DFT results

SiH₂I₂ adsorbed on silicon-terminated PtSi(011) (lattice axes b < a < c) with a precoverage of 10.1 F per nm², simulation cell of 1.58 nm² in the surface plane
functional: rev-vdW-DF2
remark: the surface itself rearranges; the layer rearranges into a lower form than its reference; an adsorbed state may be short-lived; it may split as it lands; the layer has a lower arrangement that the search missed; may include a further rebuilding of the surface
I-Si bond length within the adsorbate: 2.45 Å
longest Si-H bond length within the adsorbate: 1.49 Å